Calculated properties

With HSE06 hybrid DFT, we obtain for a near-interface V_Ga-H defect at Si3N4 on the polar faces of Al0.25Ga0.75N (in Al0.25Ga0.75N, 3.2 Å from the metal-polar Al0.25Ga0.75N(0001)/Si3N4 interface (no. 1)) (remark: one site in one model; a metastable level; the defect moves or rebonds away from this site; includes a wider rearrangement of the stack; a broken-symmetry spin state; this method missed its lab check) an E(+2/+1) − E_V, with E_V of Al0.25Ga0.75N of 0.64 eV. With HISS, we obtain for a substitutional Mg at the Ga dangling-bond site (three N neighbours) near the interface between SiO2 and the polar faces of Al0.25Ga0.75N (in Al0.25Ga0.75N, 0.6 Å from the metal-polar Al0.25Ga0.75N(0001)/SiO2 interface (no. 1)) (remark: one site in one model; includes a wider rearrangement of the stack; a broken-symmetry spin state; its depth differs with its charge; the same calculation in HSE06 missed its lab check) an E(+2/0) − E_V, with E_V of Al0.25Ga0.75N of 0.43 eV. Calculations on N on O's site near the interface of Al2O3 on Al0.25Ga0.75N(0001) (2.9 Å into the amorphous Al2O3 from interface 2, the N face, (000-1), of Al0.25Ga0.75N against Al2O3, at a site bonded to 3 Al) with HISS (remark: one site in one model; a metastable level in HSE06; not converged with the cell's size; its depth differs with its charge; the same calculation in HSE06 missed its lab check) yield an E(+2/+1) − E_V, with E_V of Al0.25Ga0.75N of 2.35 eV.